Simulation summary

| Formula | Symmetry | Case | Functional | Remark | Result |
|---|---|---|---|---|---|
| B2 ruthenium aluminide | Pm-3m, No. 221 | Cd_Al center | DFT (r2SCAN) | not checked against measurements | diagonal component of the isotropic elastic dipole tensor, P11 = P22 = P33 (positive for lattice expansion) 8.6 eV |
| bare Ru(0001) versus methylated amorphous SiO2 (a model of SiOCH), with 2.8 Si-CH3 and 1.4 OH per nm² | - | initial uptake of tricarbonyl(trimethylenemethane)ruthenium after the inhibitor (dimethylamino)trimethylsilane (100 Pa; a full layer wherever it stays), precursor at 10 Pa | transition-state theory on optB88-vdW//r2SCAN+rVV10 (no better than guessing on published processes) | r2SCAN+rVV10 missed its lab check on sticking probabilities; first steps on ideal surfaces, not a film's selectivity; one patch of a glass that a learned potential made; the slab may have a lower form; this approach missed its lab check on selectivity; uptake on Ru(0001) is rough; uptake on SiOCH may be too low | log10(R_Ru(0001)/R_SiOCH) for uptake at 150 °C 4.3; log10(R_Ru(0001)/R_SiOCH) for uptake at 250 °C 3.3; log10(R_Ru(0001)/R_SiOCH) for uptake at 350 °C 2.6 |